DFT results

PBEsol on HSE06 geometries gives a lithium atom occupying a gallium lattice site in wurtzite gallium mononitride (charge +1, spin 3/2, about Cs symmetry, nucleus: Ga with 4 N at 1.92 to 1.96 Å, 3.84 Å from the atom with the most spin, mean of 3 alike) (remark: a lower, rearranged state exists; the ground state is unsure; the isotropic part lacks core polarization) a Fermi contact term for ⁶⁹Ga of -14.2 MHz and a ⁶⁹Ga anisotropic hyperfine parameter b (A∥ = a + 2b) of 0.81 MHz.

hybrid DFT (HSE06) gives a gallium monovacancy next to a germanium atom occupying a gallium lattice site in beta-gallium sesquioxide (charge 0, spin 1, on the Ga site with 4 O at a mean 1.84 Å and the Ga site with 4 O at a mean 1.84 Å, about C2h symmetry, nucleus: Ga with 6 O at 1.92 to 2.08 Å, 1.98 Å from the atom with the most spin, mean of 4 alike) (remark: the isotropic part lacks core polarization) a Fermi contact term for ⁶⁹Ga of -42.8 MHz and a ⁶⁹Ga anisotropic hyperfine parameter b (A∥ = a + 2b) of -0.23 MHz.

DD-PBE0 on HSE06 geometries predicts that a lithium atom occupying a zinc lattice site next to a fluorine atom occupying an oxygen lattice site in indium gallium zinc oxide (InGaZnO$_{4}$) in P2/m (Ga and Zn ordered in rows, charge +1, spin 1/2, on the O site with 3 In and 1 Zn at a mean 2.12 Å, about Cs symmetry, nucleus: Ga with 5 O at 1.85 to 2.09 Å, 1.97 Å from the atom with the most spin, mean of 2 alike) (remark: the isotropic part lacks core polarization) has a Fermi contact term for ⁶⁹Ga of -66.4 MHz and a ⁶⁹Ga anisotropic hyperfine parameter b (A∥ = a + 2b) of -1.02 MHz.